First-principles data

## monoclinic Br1 Gd1 I2 (C2/m, monoclinic)
r2SCAN+rVV10 results
theoretical energy band gap: 2.53 eV

## rhombohedral ordered Hg0.5Cd0.5O(11-20) surface (R-3m, rhombohedral), HgCdO2 termination above HgCdO2, from the bulk band edges
HSE06 results
CBM depth below vacuum: 4.05 eV

## beta-Si3N4, Mg substitutional on Si neighboring a Mg substitutional on Si
r²SCAN results
remark: the host may rearrange around Mg_Si–Mg_Si(-1)
binding energy ((Mg_Si–Mg_Si)′ formed from Mg_Si′ + Mg_Si^{×}, positive means attraction): 0.50 eV

## Sc5Si2.25Ga0.75 (P6_3/mcm, hexagonal), disordered solid solution
r²SCAN results
mixing energy per atom (ΔE_mix): -3.2 meV atom⁻¹
interaction parameter Ω: -0.046 eV per shared site
crystal density: 3.53 g/cm3
unit-cell volume increase over the Vegard value: 0.0 %

## triclinic S3 V2(11-1) surface (P-1, triclinic), 3 S termination above 4 V
r²SCAN results
work function Φ: 5.04 eV

## orthorhombic Ba1 F1 O5 Se1 V1(100) surface (Pbca, orthorhombic), O (out of BaO) termination above Se, O, 2 O, Ba (out of BaO), F, V, O, O, V, F and BaO
r²SCAN results
change in distance of the outermost O atoms from the slab midplane on relaxation: -0.21 Å

## cubic perovskite BaVO3(110) surface, half a layer of O termination above BaVO
r²SCAN results
surface energy: 0.92 J/m²

## tetragonal ordered Mg0.5Hg0.5SiP2 (I-4, tetragonal), O substitutional on P
HSE06 results
remark: further charges may be stable
(+/-) thermodynamic transition level above the valence band edge: 1.43 eV
(+/-) thermodynamic transition level below the conduction band edge: 0.77 eV

## MgSn(BO3)2 (R-3), interstitial H
r2SCAN with HSE06 band edges results
(+/-) thermodynamic transition level above the valence band edge: 4.47 eV
(+/-) thermodynamic transition level below the conduction band edge: 1.37 eV

## KSb(PO4)2 (R-3), neutral O vacancy, site 18f at 0.02 0.38 0.88, O-rich
r²SCAN results
defect formation enthalpy ΔH_f: 3.71 eV

## monoclinic Bi2 O6 S1(001) surface (C2/c, monoclinic), Bi termination above O, from the bulk band edges
HSE06 results
ionization potential: 6.44 eV

## pentahydroborite (CaB2O(OH)6·2H2O), (001) face, H termination above H, O (out of OH), H, H (out of OH) and O, from the bulk band edges
r2SCAN+rVV10 results
CBM depth below vacuum: 0.66 eV

## monoclinic C1 Cl2 N2 Sr2 (C2/m, monoclinic), N antisite on the Cl site
HSE06 results
(+/0) thermodynamic transition level above the valence band edge: 1.16 eV
(+/0) thermodynamic transition level below the conduction band edge: 4.30 eV
(0/-) thermodynamic transition level above the valence band edge: 2.69 eV
(0/-) thermodynamic transition level below the conduction band edge: 2.78 eV
(-/2-) thermodynamic transition level above the valence band edge: 3.56 eV
(-/2-) thermodynamic transition level below the conduction band edge: 1.90 eV

## cubic N12 P6 S1 Zn4 (I-43m, cubic), interstitial S, in equilibrium with the phases into which the crystal would decompose
r2SCAN with HSE06 band edges results
midgap formation energy: 3.10 eV

## Fe6Ga2B (P-62m), (0001) surface, ending in Fe3Ga2 over Fe3B and, on the other side, ending in Fe3B over Fe3Ga2
r²SCAN results
surface energy averaged over both terminations: 2.22 J/m²
azimuthally averaged mean surface stress (tensile > 0): 0.9 N/m

## orthorhombic Cu1 Ga1 S1 Se1(110) surface (I2_12_12_1, orthorhombic), CuGaSe2 termination above CuGaS2, from the bulk band edges
HSE06 results
CBM depth below vacuum: 4.05 eV

## tetragonal Ca1 O6 Sr2 W1 (I4/m, tetragonal)
r2SCAN with HSE06 band edges results
remark: The perfect crystal gains by a distortion that a defect or a carrier set off in another calculation, so it is probably unstable at 0 K, and these numbers are for the undistorted form
p-type pinning energy E_pin(p) − E_VBM: 2.06 eV

## monoclinic Ca1 O6 Sr5(111) surface (C2/m, monoclinic), Sr2O2 termination above SrCaO2
r²SCAN results
change in distance of the outermost O atoms from the slab midplane on relaxation: -0.17 Å
change in distance of the outermost Sr atoms from the slab midplane on relaxation: -0.03 Å

## monoclinic O7 Pb1 Ti3 (P2_1/m, monoclinic), Pb antisite on the Ti site, site 2e at 0.55 0.25 0.9, in the growth that favours it most
r2SCAN with HSE06 band edges results
remark: further charges may be stable
E_form at the VBM (q = 0): 1.79 eV
E_form at the VBM (q = -1): 4.22 eV
E_form at the VBM (q = -2): 6.24 eV

## triclinic Ag2 Ga1 S4 Y1 (P1, triclinic), Nd substitutional on Y, site 1a at 0.86 0.08 0.44, in the growth that favours it most
r2SCAN with HSE06 band edges results
E_form at the VBM (q = +2): 0.86 eV
E_form at the VBM (q = +1): -0.02 eV
E_form at the VBM (q = 0): 0.10 eV

## luzonite-type In0.25Ga0.75As
r2SCAN+rVV10 with HSE06 band edges results
p-type pinning energy E_pin(p) − E_VBM: -0.71 eV
n-type doping limit below the CBM: -0.61 eV

## BaSr3O4 (Cmmm), N on O's site, site 4i at 0 0.26 0
HSE06 results
(+/0) thermodynamic transition level above the valence band edge: 0.86 eV
(+/0) thermodynamic transition level below the conduction band edge: 3.31 eV
(0/-) thermodynamic transition level above the valence band edge: 2.36 eV
(0/-) thermodynamic transition level below the conduction band edge: 1.81 eV

## tetragonal Ga1 N4 P1 Zn2 (I-4, tetragonal), C substitutional on N, in equilibrium with the phases into which the crystal would decompose
r2SCAN with HSE06 band edges results
midgap formation energy: 2.06 eV

## thortveitite (Sc2Si2O7) (C2/m)
r²SCAN results
theoretical smallest valence-to-conduction band separation at the same k-point: 5.13 eV